First-principles data

[r²SCAN+rVV10] pristine AlN (10-10) facet, Cl atom (in Cl3Si; bonded to Si, and to Al of the surface) of reacted SiCl4 (split into Cl3Si (on Al and N) and Cl (on Al)), coverage 1.08 per nm² (remark: other products may be lower): bond length Cl-Si = 2.20 Å, bond length Cl-Al (to the surface) = 2.30 Å, height above the adsorbate-free surface's top heavy atom = 2.1 Å
[LAK on r²SCAN geometries] amorphous mixed oxide of indium, gallium and zinc in the atomic proportions 10:1:1, In atom (bonded to 7 O at 2.07 to 2.50 Å), defect-free, quenched sample 3 (remark: such values missed their lab check, which had only other elements; a learned potential made the glass): quadrupole coupling C_Q of ¹¹⁵In = -235 MHz
[HSE06 on r²SCAN geometries] amorphous InGaZnO4 of low density (5.24 g/cm³), Ga atom (bonded to 4 O; 3.85 Å from the defect) at an O vacancy holding one H (charge +1; as H on metal; the missing O was bonded to 1 In, 1 Ga and 1 Zn; nearest metals Zn at 1.9 Å, In at 2.2 Å, Zn at 2.7 Å, Ga at 2.9 Å and In at 3.2 Å) (remark: such values missed their lab check; a learned potential made the glass; the sign means little, as η is near 1): quadrupole coupling C_Q of ⁷¹Ga = 17.8 MHz
[DFT (r2SCAN)] α-BeO, interstitial hydrogen atom, charge -1, atom: O with 4 Be at 1.58 to 1.68 Å, 2.0 Å from the defect: Bader charge of O (ground state) = -1.72 e, change in the Bader charge of O (from the perfect crystal) = 0.00 e
[r²SCAN+rVV10] zinc-blende InP, interstitial arsenic atom (remark: the guest may have taken a host atom's site): distance from the As atom to its nearest neighbour, P (charge +2) = 2.42 Å, distance from the As atom to its nearest neighbour, P (charge +1) = 2.49 Å, distance from the As atom to its nearest neighbour, In (charge 0) = 2.55 Å
[optB88-vdW//rev-vdW-DF2] surface reaction SiI2N(C(CH3)(NCH3))(CH3)(ads) → SiIN(C(CH3)(NCH3))(CH3)(ads) + I(ads) on RuSi(110) (CsCl structure type, Ru/Si termination) (remark: the same calculation in rev-vdW-DF2 missed its lab check; the saddle has no imaginary mode on a rigid slab): activation barrier from the adsorbed reactant = 0.35 eV
[scalar-relativistic r²SCAN] an isolated pair of neutral C and Bi atoms, lowest electronic state found, spin-unrestricted: net number of unpaired spins (0.5 Å apart) = 1, net number of unpaired spins (0.6 Å apart) = 1, net number of unpaired spins (0.7 Å apart) = 1, net number of unpaired spins (0.8 Å apart) = 1, net number of unpaired spins (0.9 Å apart) = 1, net number of unpaired spins (1 Å apart) = 1
[RPBE//r²SCAN+rVV10] rearranged form of bare β-Si3N4(0001), after replacing 1.3 N per nm² by 3 Cl each, reaction N(surface) + 3/2 Cl2(g) → 3 Cl(surface) + 1/2 N2(g), 1.50 nm² cell (remark: not checked against measurements; a rebuilt layer, which a real surface needn't reach; its edge-sharing tetrahedra may be unusually reactive): mean reaction energy (from zero up to this coverage) = -7.88 eV